Calculated properties

compound & symmetry & theory & result \\
\hline
Nb$_{2}$V$_{3}$Si & P6$_{3}$/mmc & r2SCAN & minimum V–V interatomic distance 2.40 Å; V–Si nearest-neighbor distance 2.56 Å; Nb–Si nearest-neighbor distance 2.87 Å \\
Ag$_{3}$Zn$_{3}$Ga$_{2}$ & C2/m & r2SCAN & minimum Zn–Zn interatomic distance 2.62 Å; Ag–Zn nearest-neighbor distance 2.70 Å; Ag–Ga nearest-neighbor distance 2.74 Å \\
CsHgF$_{2}$ & P2$_{1}$/c & r2SCAN & Hg–F nearest-neighbor distance 2.14 Å; Cs–F nearest-neighbor distance 2.84 Å \\
Fr2CeAg2Te4 & C2/m & r2SCAN+rVV10 & Ag–Te nearest-neighbor distance 2.81 Å; Ce–Te nearest-neighbor distance 3.08 Å; Fr–Te nearest-neighbor distance 3.83 Å \\
C$_{10}$H$_{10}$O$_{4}$ & P$\bar{1}$ & r2SCAN+rVV10 & H–O nearest-neighbor distance 1.01 Å; C–H nearest-neighbor distance 1.08 Å; C–O nearest-neighbor distance 1.21 Å; minimum C–C interatomic distance 1.38 Å \\
Rh$_{2}$CuSb & Fm$\bar{3}$m & r2SCAN & Rh–Cu nearest-neighbor distance 2.67 Å; Rh–Sb nearest-neighbor distance 2.67 Å \\
Ti$_{2}$Ta$_{5}$Nb$_{5}$ & C2/m & r2SCAN & minimum Nb–Nb interatomic distance 2.80 Å; Ta–Nb nearest-neighbor distance 2.82 Å; Ti–Nb nearest-neighbor distance 2.82 Å \\
Ti$_{10}$Si$_{3}$As$_{3}$ & P$\bar{6}$2m & r2SCAN & minimum Ti–Ti interatomic distance 2.53 Å; Ti–Si nearest-neighbor distance 2.54 Å; Ti–As nearest-neighbor distance 2.56 Å \\
YZr$_{2}$Zn$_{9}$ & R$\bar{3}$m & r2SCAN & minimum Zn–Zn interatomic distance 2.57 Å; Zr–Zn nearest-neighbor distance 2.99 Å; Y–Zn nearest-neighbor distance 3.03 Å \\
Sr$_{3}$LuCrO$_{6}$ & R$\bar{3}$c & r2SCAN+U & Cr–O nearest-neighbor distance 2.02 Å; Lu–O nearest-neighbor distance 2.22 Å; Sr–O nearest-neighbor distance 2.52 Å \\
Cs$_{2}$In$_{6}$Ge$_{3}$Te$_{14}$ & P$\bar{3}$m1 & r2SCAN+rVV10 & minimum Ge–Ge interatomic distance 2.44 Å; Ge–Te nearest-neighbor distance 2.59 Å; In–Te nearest-neighbor distance 2.78 Å; Cs–Te nearest-neighbor distance 4.31 Å \\
LiPd$_{6}$Si$_{4}$ & P$\bar{6}$m2 & r2SCAN & Pd–Si nearest-neighbor distance 2.39 Å; Li–Si nearest-neighbor distance 2.92 Å \\
Ca$_{5}$In$_{2}$Sb & I4/mcm & r2SCAN & minimum In–In interatomic distance 2.92 Å; Ca–In nearest-neighbor distance 3.22 Å; Ca–Sb nearest-neighbor distance 3.46 Å \\
InSiSe$_{3}$ & C2/m & r2SCAN+rVV10 & Si–Se nearest-neighbor distance 2.28 Å; In–Se nearest-neighbor distance 2.75 Å \\
CsGeVCl6 & P312 & r2SCAN+U+rVV10 & V–Cl nearest-neighbor distance 2.40 Å; Ge–Cl nearest-neighbor distance 2.63 Å; Cs–Cl nearest-neighbor distance 3.42 Å \\
SrLa3Te4 & Cmmm & r2SCAN+rVV10 & La–Te nearest-neighbor distance 3.24 Å; Sr–Te nearest-neighbor distance 3.25 Å \\
MgFeW$_{2}$N$_{4}$ & P2$_{1}$/m & r2SCAN & W–N nearest-neighbor distance 2.10 Å; Fe–N nearest-neighbor distance 2.16 Å; Mg–N nearest-neighbor distance 2.18 Å \\
La$_{2}$ScPt$_{2}$ & P4/mbm & r2SCAN & La–Pt nearest-neighbor distance 2.96 Å; Sc–Pt nearest-neighbor distance 2.97 Å \\
CsAuTe$_{3}$ & C2/c & r2SCAN+rVV10 & Au–Te nearest-neighbor distance 2.61 Å; minimum Te–Te interatomic distance 2.82 Å; Cs–Au nearest-neighbor distance 3.55 Å \\
UAu$_{2}$Si$_{2}$ & P4/nmm & r2SCAN & Au–Si nearest-neighbor distance 2.42 Å; U–Si nearest-neighbor distance 3.24 Å \\
HfSnGe$_{2}$O$_{7}$ & C2 & r2SCAN & Ge–O nearest-neighbor distance 1.75 Å; Hf–O nearest-neighbor distance 2.04 Å; Sn–O nearest-neighbor distance 2.23 Å \\
C12H14Cu3N16O6 & P-1 & r2SCAN+rVV10 & Cu–N nearest-neighbor distance 1.97 Å \\
Cs$_{2}$CuMnI$_{6}$ & I4/mmm & r2SCAN+U+rVV10 & Cu–I nearest-neighbor distance 2.67 Å; Mn–I nearest-neighbor distance 2.73 Å; Cs–I nearest-neighbor distance 3.99 Å \\
C24H36N10Ni & P-1 & r2SCAN+rVV10 & N–H nearest-neighbor distance 1.01 Å; C–H nearest-neighbor distance 1.08 Å; C–N nearest-neighbor distance 1.32 Å; Ni–N nearest-neighbor distance 1.86 Å \\